First-principles data

crystal & symmetry & functional & remark & net spin moment [μ_B/atom] \\
\hline
ThHgTeO$_{6}$ & P2$_{1}$2$_{1}$2$_{1}$ & PBEsol & - & 0.00 \\
Si2O3Br2 & C2 & r2SCAN & - & 0.00 \\
CdZrSc$_{2}$B$_{4}$ & P-6m2 & r2SCAN & the magnetic order is undecided & 0.07 \\
TiO2 & C2 & r2SCAN & - & 0.00 \\
GaLa$_{2}$N$_{3}$ & C2/c & r2SCANh & - & 0.00 \\
silicon(IV) oxide (SiO$_{2}$) & Fdd2 & r2SCAN & - & 0.00 \\
Ge$_{3}$TeSe$_{2}$ & P3m1 & HSE06+D3 & - & 0.00 \\
cristobalite-type BPO4 & I-4 & r2SCAN+rVV10 & - & 0.00 \\